Simulation summary

Task: estimate the r²SCAN result for Ti₃MoSe₆ [No. 148].
Answer: electronic density of states near the Fermi level (within about 0.2 eV) 0.598 states/eV per atom, spin polarization P close to the Fermi level 19.57 % and highest spin moment of any atom 1.662 μ_B

Task: estimate the GGA-PBEsol result for PtAl5 [P-3m1] (on the lattice of NiAl5).
Answer: electronic density of states near the Fermi level (within about 0.2 eV) 0.355 states/eV per atom, G_VRH 48.83 GPa, Hill-averaged Young's modulus 131.1 GPa, elastic modulus C11 209.9 GPa, elastic modulus C12 113.4 GPa and elastic modulus C13 90.31 GPa